Crystal, Space group, Case, Method, Remark, Result
GeSi2N4, Pm, "(001) plane strained biaxially by +3%, remaining dimensions unchanged", DFT-PBE, doubtful, energy relative to the unstrained cell 29.85 meV/atom
Mg3SeTe2, Imm2, "(010) plane strained biaxially by +2.25%, remaining dimensions unchanged", DFT-PBEsol, -, "energy relative to the unstrained cell 8.248 meV/atom; mean in-plane stress, positive in tension 1.857 GPa"
CoNiGeSi, Pmc2_1, "-3% strain along [001], no Poisson relaxation", DFT-PBEsol, doubtful, energy relative to the unstrained cell 11.19 meV/atom
Sb2Te3, R-3m, "-1.5% biaxial strain in the (0001) plane, other dimensions held", CHGNet 0.3.0+D3(BJ) (machine-learned potential), -, "energy relative to the unstrained cell 3.387 meV/atom; mean in-plane stress, positive in tension -1.187 GPa"
Mg2GaVP4, I-4, "(100) plane strained biaxially by +2%, remaining dimensions unchanged", optB88-vdW, -, "energy relative to the unstrained cell 7.394 meV/atom; mean in-plane stress, positive in tension 2.492 GPa"
Co3NiGe4, R3, "(0001) plane strained biaxially by +1.6%, remaining dimensions unchanged", DFT (LDA), -, "energy relative to the unstrained cell 7.350 meV/atom; mean in-plane stress, positive in tension 5.909 GPa"
cubic STO, -, uniaxial strain ε = +0.8% along [110], r²SCAN+rVV10, -, "energy relative to the unstrained cell 0.648 meV/atom; uniaxial stress, positive in tension 2.418 GPa"
H2HgSnO4, Pmc21, -1% biaxial strain in the (001) plane, SevenNet-0 (machine-learned potential), -, "energy relative to the unstrained cell 1.056 meV/atom; mean in-plane stress, positive in tension -1.478 GPa"
BaSrHfSnO6, Pmmm, uniaxial strain ε = +1.6% along [010], r²SCAN+SOC, -, "energy relative to the unstrained cell 2.777 meV/atom; uniaxial stress, positive in tension 3.972 GPa"
ordered ZnS0.5Se0.5, Pmn2_1, -0.8% equibiaxial strain in (010), DFT-r2SCAN, -, "energy relative to the unstrained cell 1.095 meV/atom; mean in-plane stress, positive in tension -1.046 GPa"
wurtzite indium antimonide, P6_3mc, under +0.75% shear between [0001] and [11-20], DFT-r2SCAN, -, energy relative to the unstrained cell 0.101 meV/atom; shear stress 0.123 GPa
Ga3Al3NP5, Cm, uniaxial strain ε = +3% along [010], MACE-MPA-0+D3(BJ) (machine-learned potential), -, "energy relative to the unstrained cell 5.503 meV/atom; uniaxial stress, positive in tension 3.127 GPa"
LuRe6Sn6, P6/mmm, +2.4% biaxial strain in the (0001) plane, DFT-PBEsol, doubtful, energy relative to the unstrained cell 22.88 meV/atom
molybdenum diselenide, -, "ultrathin sheet, biaxial in-plane strain ε = -1.5%", GFN1-xTB (tight binding), -, "energy relative to the unstrained cell 4.837 meV/atom; mean in-plane stress, positive in tension -1.600 N/m"
KCdSb, P4/nmm, -1% equibiaxial strain in (001), DFT-r2SCAN, -, "energy relative to the unstrained cell 1.319 meV/atom; mean in-plane stress, positive in tension -0.581 GPa"
PdIn, Pm-3m, +1% biaxial strain in the (001) plane, PET-MAD-S 1.6 (machine-learned potential), -, "energy relative to the unstrained cell 0.362 meV/atom; mean in-plane stress, positive in tension 0.428 GPa"
Ga6P2AsSb3, P3m1, under +1.5% shear between [0001] and [11-20], DFT-PBEsol, -, energy relative to the unstrained cell 0.558 meV/atom; shear stress 0.489 GPa
cubic Laves phase Au2Pb, -, "(110) plane strained biaxially by +3.6%, remaining dimensions unchanged", SCAN, -, "energy relative to the unstrained cell 32.00 meV/atom; mean in-plane stress, positive in tension 6.131 GPa"
CoNiTi2O6, R3, under +6.75% shear between [1-100] and [11-20], MACE-MPA-0 (machine-learned potential), -, energy relative to the unstrained cell 11.68 meV/atom; shear stress 5.314 GPa
silica, Cc, under +2.4% shear between [100] and [010], DFT-PBEsol, -, energy relative to the unstrained cell 0.466 meV/atom; shear stress 0.486 GPa
MgCdZn2O4, Amm2, under +2.25% shear between [001] and [010], PET-OMat-S (machine-learned potential), -, energy relative to the unstrained cell 0.469 meV/atom; shear stress 0.437 GPa
ordered Si0.5Ge0.5, Pmm2, +2.4% equibiaxial strain in (001), DFT-PBE, -, "energy relative to the unstrained cell 10.46 meV/atom; mean in-plane stress, positive in tension 3.137 GPa"
ordered Mg0.4Zn0.6O, R3m, -0.75% equibiaxial strain in (11-20), rigid-ion Morse (force field), -, "energy relative to the unstrained cell 0.848 meV/atom; mean in-plane stress, positive in tension -1.516 GPa"
MgSiPAs, R3m, +1.5% biaxial strain in the (0001) plane, PET-MAD-S 1.6 (machine-learned potential), -, "energy relative to the unstrained cell 3.413 meV/atom; mean in-plane stress, positive in tension 1.566 GPa"
In5GaN6, P3m1, uniaxial strain ε = -2% along [11-20], DFT-PBEsol, -, "energy relative to the unstrained cell 3.042 meV/atom; uniaxial stress, positive in tension -3.245 GPa"
lithium manganese arsenate, Pnma, uniaxial strain ε = +1% along [001], PET-OMat-S (machine-learned potential), not the ground state, "energy relative to the unstrained cell 0.499 meV/atom; uniaxial stress, positive in tension 1.332 GPa"
ordered GaAs0.6Sb0.4, R3m, +2.4% equibiaxial strain in (11-20), DFT-r2SCAN, -, "energy relative to the unstrained cell 11.78 meV/atom; mean in-plane stress, positive in tension 3.059 GPa"
In3AlAs4, R3m, "-2.4% biaxial strain in the (0001) plane, other dimensions held", DFT-PBEsol, -, "energy relative to the unstrained cell 14.65 meV/atom; mean in-plane stress, positive in tension -3.823 GPa"
WMoS2Te2, P-6m2, -0.8% equibiaxial strain in (0001), rVV10, -, "energy relative to the unstrained cell 1.531 meV/atom; mean in-plane stress, positive in tension -1.466 GPa"
GeSSe, -, "ultrathin sheet, biaxial in-plane strain ε = +1.5%", MACE-MPA-0 (machine-learned potential), -, "energy relative to the unstrained cell 4.530 meV/atom; mean in-plane stress, positive in tension 1.298 N/m"
BaSrHf2O6, P4/mmm, +2% biaxial strain in the (100) plane, PET-OMat-S (machine-learned potential), -, "energy relative to the unstrained cell 12.21 meV/atom; mean in-plane stress, positive in tension 6.446 GPa"
MnFe2Ni2, P4/mmm, uniaxial strain ε = -2.25% along [001], PET-OMat-S (machine-learned potential), -, "energy relative to the unstrained cell 2.439 meV/atom; uniaxial stress, positive in tension -2.986 GPa"